We ran G0W0@ωB97X-D3(BJ)//ωB97X-D3(BJ) on gaseous Si5H12 (name: neopentasilane) and found that its binding energy of occupied level 1 (counted from the highest, with levels of like energy grouped) is 10.1 eV, its binding energy of occupied level 2 (counted from the highest, with levels of like energy grouped) is 12.5 eV, its binding energy of occupied level 3 (counted from the highest, with levels of like energy grouped) is 13.0 eV, its binding energy of occupied level 4 (counted from the highest, with levels of like energy grouped) is 15.0 eV, its binding energy of occupied level 5 (counted from the highest, with levels of like energy grouped) is 17.9 eV and its binding energy of occupied level 6 (counted from the highest, with levels of like energy grouped) is 19.1 eV.

When Cl diffusion along the Σ11 (113)[1-10] symmetric tilt grain boundary in bcc Mo is calculated with DFT (PBEsol) (remark: the same calculation in r2SCAN missed its lab check), the activation energy including any defect formation (along [1-10]) is 0.95 eV, the activation energy including any defect formation (along [33-2]) is 3.52 eV, the activation energy in the easiest direction minus the bulk's is -2.22 eV and the activation energy in the easiest direction minus the bulk's, plus the segregation energy is -4.49 eV.

When the band of the antisymmetric N-H stretch of NH2 bonded to Hf (one mode per cell) at the reacting site after the step O-HfI3* + NH3 → O-HfI2(NH2)* + HI (earlier: HfI4 binds at O-H and loses I as HI) on Q³ α-cristobalite SiO2(101) surface (4.9 SiOH nm⁻²) (cell area 1.6 nm²) is calculated with r2SCAN+rVV10 (remark: such values missed their lab check in r2SCAN+rVV10; the product may have lower forms), the harmonic wavenumber is 3563 cm-1, the anharmonic wavenumber (Morse estimate) is 3407 cm-1 and the harmonic wavenumber with D in place of H is 2624 cm-1.

When an O atom (bonded to 2 In and 1 Zn; to 3 In and 1 Zn without the defect; 3.63 Å from the defect) at interstitial H (charge -1; as a hydroxyl; nearest metals Zn at 2.5 Å, Zn at 2.6 Å, In at 2.7 Å, In at 2.8 Å and In at 3.1 Å) in amorphous phase of In-Ga-Zn-O with 1:3:6 cation stoichiometry is calculated with HSE06 on r2SCAN geometries (remark: such values missed their lab check; a learned potential made the glass; metals trap two of the electrons, and in HSE06 such forms are almost never as stable as charge +1), the quadrupole coupling C_Q of ¹⁷O is -3.91 MHz.

We ran r2SCAN meta-GGA on Ag on Zn's site next to a vacancy of O in wurtzite ZnO in P63mc (net spin 1 μB at charge 0 and 0 μB at charge -1) (remark: one charge is never the lowest (negative U); this method missed its lab check) and found that its transition level above valence band (0/-1) is 0.75 eV and its transition level below conduction band (0/-1) is 0.51 eV.

We ran DFT (PBEsol) on a 4-atom Ti cluster on Rh(111) (lowest form found, unreacted with the surface) (remark: the same calculation in r2SCAN+rVV10 missed its lab check) and found that its binding energy per atom against isolated adatoms (positive if bound) is -0.30 eV, its energy to detach one atom as an isolated adatom is -0.49 eV, its energy per atom relative to the bulk metal is -0.97 eV and its binding energy per atom against free atoms (positive if bound) is 6.79 eV.

We ran rev-vdW-DF2 on an ordered monolayer of the amine C6H7N (R-NH2 → RNH2*, R = phenyl) on bare tetragonal SrTiO3(001), TiO2-ended (4.95 molecules per nm², 3 per cell) (remark: this kind of calculation missed its lab check; such changes were mostly too negative; not every molecule is bonded to the surface) and found that its change in work function on coating (the step in the vacuum level, with no band bending) is -1.48 eV.

We ran r2SCAN meta-GGA on Sn on Si's site next to interstitial C in diamond cubic Si in Fd-3m (charge -1, Cs symmetry, local vibrational mode: the 4th highest of 4 found about its light atoms, mostly of atoms other than the defect's C) (remark: the defect has a further local mode, which wasn't calculated) and found that its harmonic wavenumber is 528 cm-1.

We ran r2SCAN+rVV10 on the band of the Si-O stretch of OH bonded to Si (mixed with the bend of OH bonded to Si; motion of the slab's own bonds; the lower in wavenumber of 2 such; 3 modes per cell) at the reacting site before the step O-H* + HfCl4 → O-HfCl3* + HCl on Si0.5Ge0.5(100), with OH on each dimer's Si and H on its Ge, on alternate sides of the row (1.2 nm² cell) (remark: one random arrangement of the alloy) and found that its mean length of the stretching bonds is 1.660 Å, its Cartesian force constant between the bond's two atoms (along the bond) is 24.3 eV/Å² and its share of the named motion in the band is 54 %.

When the band of the antisymmetric deformation of CH3 bonded to Si (6 modes per cell) at the reacting site after the step SiMe3(NMe2) → SiMe3* + NMe2* on clean Al(111) surface (cell area 1.1 nm²) is calculated with DFT (PBEsol) (remark: such values missed their lab check in r2SCAN+rVV10; the product may have lower forms), the harmonic wavenumber (intensity-weighted mean) is 1371 cm-1.

When an O vacancy with added 2 H near the interface of amorphous Al2O3 on monolayer MoS2 (1.5 Å into the amorphous Al2O3 from interface 1) is calculated with HISS (remark: one site in one model; includes a wider rearrangement of the stack; a lower structure may be missing; the passivant doesn't stay bonded at the defect; an unsure charge correction; not checked against measurements), the binding energy (positive if bound) relative to 2 free H atoms (Fermi level at the VBM of monolayer MoS2) is 8.20 eV and the binding energy (positive if bound) relative to 2 free H atoms (Fermi level at mid-gap of monolayer MoS2) is 6.06 eV.

When an added carbon atom in amorphous Ti35Al15N50 (one supercell, saddle-point configuration of the least-barrier path connecting periodic images, distances to N 1.81 Å and to Ti 2.00, 2.02, 2.06, 2.19, 2.24 Å, classical (no ZPE)) is calculated with r2SCAN meta-GGA (remark: not checked against measurements; a site's energy may be too low, if the glass itself settled; a most stable site has a host atom moved to another place, and a lower one may have been missed; an unconverged hop may be higher; for H in metallic glasses such barriers are mostly above the measured ones; a learned potential made the glass), the activation energy of diffusion is 3.66 eV.

We ran HSE06 hybrid DFT on interstitial O in non-crystalline Ga-Zn oxide of metal ratio Ga:Zn = 1:2 (at a site where it rests at charge 0 as a peroxide ion, with O bonded to Zn at 1.97 Å, Zn at 2.04 Å, Zn at 2.20 Å, and O bonded to Zn at 2.01 Å, Ga at 2.20 Å, Zn at 2.50 Å) (remark: a learned potential made the glass; not checked against measurements, and a related check on crystals missed; one site in one model) and found that its transition level above valence band (0/-2) is 1.70 eV.

We ran ωB97M-V//ωB97X-D3(BJ) on the gas-phase dissociation BCpMe2⁻ → BCpMe + CH3⁻ (remark: not checked against measurements) and found that its dissociation energy at 0 K is 4.07 eV.

When the band of the bend of OH bonded to two Hf (the highest in wavenumber of 3 such; one mode per cell) at the reacting site after the step N-H* + MoO2Cl2 → N-MoO2Cl* + HCl on aminated monoclinic-phase HfO2(001) surface with 3.8 nm⁻² bridging NH2 plus 3.8 nm⁻² bridging OH (cell area 1.1 nm²) is calculated with rev-vdW-DF2 (remark: not checked against measurements; the product may have lower forms), the infrared intensity (per cell, field normal to the surface) is 0.3 km/mol.

We ran RPBE//r2SCAN+rVV10 on the removal of one surface atom as NH3(g) on AlN(10-10), with one NH2 on each top Al and one H on each top N, after adsorbing 8.6 HCl per nm² (0.93 nm² cell) (remark: not checked against measurements; a rebuilt layer, which a real surface needn't reach; an upper bound) and found that its removal energy (at the easiest site found, with any ligands taken from the surface) is 0.60 eV.